When MgAl2O4 spinel (Fd-3m) (-1% biaxial strain in the (110) plane) is calculated with TASK, the hole conductivity effective mass (directional harmonic mean) is 2.142 m_e.

When Fe1 Ta5 (P4/mmm, No. 123) is calculated with MACE-MPA-0 (machine-learned potential), the C44 is 56.16 GPa, the ν (Hill average) is 0.389, the speed of sound (longitudinal, polycrystalline) is 4.373 km/s, the aggregate shear-wave velocity VS is 1.867 km/s and the Debye characteristic temperature from elastic data is 244.2 K.

We ran DFT (PBEsol) on Al2 In4 Y3 (C2/m, No. 12) and found that its lowest optical-branch frequency at the BZ center (negative for an imaginary mode) is 46.50 cm⁻¹.

We ran DFT (LDA) on YGaO3 (R3c) and found that its average electron effective mass is 0.46 m_e.